First-principles data

| Compound | Symmetry | System | Theory | Remark | Result |
|---|---|---|---|---|---|
| AgZn2AlTe4 | I-42m | at 1.5 GPa | HSE06 | - | average volume per atom 29.0 A^3/atom |
| AuSbAs | P3m1, no. 156 | - | r2SCAN | - | a 3.944 Å; c 4.904 Å; calculated density 9.894 g cm⁻³; mean nearest-neighbour distance 2.758 Å |
| MgZrZn | P4/nmm, no. 129 | +3.6% biaxial strain in the (001) plane, other dimensions held | optB88-vdW | - | DOS near EF (about ±0.2 eV) 0.701 states/eV per atom |
| cooperite (PtS) | - | -0.8% biaxial strain in the (110) plane | HSE06 | - | lowest ω_opt(Γ) (< 0 if imaginary) 112.7 cm⁻¹ |
| V₂Tl | I4/mmm, no. 139 | on the lattice of Nb2Tl | MS1 | - | calculated Eg 0.00 eV |
| Cs₂AuI | R3̄m, no. 166 | - | vdW-DF2 | - | calculated Eg 2.88 eV |
| orthorhombic GdScO₃ | - | -3% uniaxial strain along [001], other dimensions held | PBEsol | - | lowest ω_opt(Γ) (< 0 if imaginary) 85.26 cm⁻¹ |
| Cd2SnO4 | Pbam | +2.4% biaxial strain in the (100) plane | MACE-MPA-0 (machine-learned potential) | - | E(ε) − E(0) 9.667 meV/atom; average in-plane normal stress (+ tensile, − compressive) 4.723 GPa |
| AgRh₂Si | P4/mmm, no. 123 | - | r2SCAN | - | ab-plane ρ × λ 9.367 10⁻¹⁶ Ω m²; (ρλ)_c 16.39 10⁻¹⁶ Ω m² |
| MnIrCoGe | F4̄3m, no. 216 | - | r2SCAN | - | magnetic moment 1.26 μB/atom |
| ordered Ge₀.₁₂₅Si₀.₈₇₅ | Cm, no. 8 | -2.4% biaxial strain in the (001) plane | GFN1-xTB (tight binding) | - | lowest ω_opt(Γ) (< 0 if imaginary) 74.17 cm⁻¹ |
| MgHg6Te7 | R3m | - | r2SCAN | - | lowest ω_opt(Γ) (< 0 if imaginary) 13.04 cm⁻¹ |
| BaCa₂F₆ | Immm, no. 71 | on the lattice of BaPb2F6 | HSE06 | - | calculated Eg 8.19 eV |
| MnFeSi₈ | Cmmm, no. 65 | - | HSE06 | doubtful | highest Gamma-point phonon wavenumber of the calculated cell 467.5 cm⁻¹ |
| ScCdSn | Cmcm, no. 63 | - | optPBE-vdW | - | average volume per atom 23.0 A^3/atom |
| ordered Ba₂Sb₀.₇₅P₀.₂₅ | Amm2, no. 38 | - | LDA | doubtful: it includes the strain energy of another functional's geometry | formation energy referenced to the I4/mmm phases of Ba₂Sb and Ba₂P 15.52 meV/atom |